damiaoite (PtIn2) by PBEsol -> heat of formation -0.48 eV per atom
ordered Al0.5Ga0.5N (P3m1, #156), 1/1 superlattice by vdW-DF-cx -> direction-averaged hole mass mh (harmonic mean) 0.626 m_e, arithmetic mean of the Voigt and Reuss shear moduli 110.2 GPa, polycrystalline Young's modulus (Hill) 276.7 GPa, ν_VRH 0.256, HV (empirical estimate) 16.64 GPa, aggregate compressional wave velocity VP 8.497 km s⁻¹
ordered Zr0.5Ti0.5Pd2 (Cmmm, #65) by r2SCAN -> density 9.612 g/cc, mean distance to the closest neighbouring atom 2.747 angstrom, cell parameter a 4.752 angstrom, cell length b 8.662 angstrom, c-axis length 4.741 angstrom, avg. distance from Pd to its 10 NNs 2.806 angstrom
B1 C1 Si2 Zr6 (C2/m, #12), 1/1 superlattice by r2SCAN -> heat of formation -0.80 eV per atom